compound; symmetry; functional; remark; E_form [eV/atom]; measured
Ga2IrRhBa; I-4m2, #119; LDA; -; -0.6; -
Hf2TiS3; P-62c; SCAN; doubtful: it includes the strain energy of another functional's geometry; -1.7; -
IrSrSi; P4/nmm, #129; PBEsol; -; -0.8; -
RuTa2N; P-6m2, #187; r2SCAN; -; -0.5; -
ordered HfSe2I0.5Br1.5; P1, #1; r2SCAN+D3(BJ)-ATM; -; -1.3; -
VTaP2; Pmc21; N12; -; -1.0; -
SrCaCdGa; F-43m; PBEsol; -; -0.4; -
CsKCd2SPo2; Cm; PBEsol; -; -0.7; -
ZnCoSi; P21/m, #11; HSE06; -; -0.1; -
AlLaF6; Fm-3m, #225; HSE06; -; -4.0; -
wurtzite-stannite Cu2HgGeS4; Pmn21; LDA; -; -0.5; -
Pb5Si2C; Cmm2; rSCAN; -; 0.5; -
CuPt4Cd3; I4/mmm, #139; r2SCAN+SOC; doubtful: it includes the strain energy of another functional's geometry; -0.3; -
Ga6P2AsSb3; P3m1, #156; r2SCAN+D3(BJ); doubtful: it includes the strain energy of another functional's geometry; -0.3; -
ordered Cd0.5Mg0.5S; P4/mmm, #123; PET-OMAD-S (machine-learned potential); -; -1.0; -
CrSi2 (chromium disilicide); Fddd, #70; PBEsol; -; -0.4; CrSi2 (P6222): formation enthalpy = -80 kJ/mol (298 K)
Ir4TiSc3; P4/mmm, #123; PBEsol; -; -1.0; -
Cu3Ti; Pm-3m, #221; RPA@PBEsol; doubtful: it includes the strain energy of another functional's geometry; 0.1; -
A15 trimolybdenum silicide; Pm-3n, #223; HSE06; -; -0.3; formation enthalpy = -116.3 kJ/mol (cubic, 298 K)
AlGa2P2As; Cm, #8; r2SCAN; -; -0.6; -
V4CN3; Pmm2, #25; mBEEF; -; -1.0; -
PdAu2AgIn; P3m1; TM; doubtful: it includes the strain energy of another functional's geometry; -0.1; -
PtCu; Pmma, #51; HSE06; -; -0.2; -
VNb3Se10; Pm, #6; r2SCAN+D3(BJ); -; -0.6; -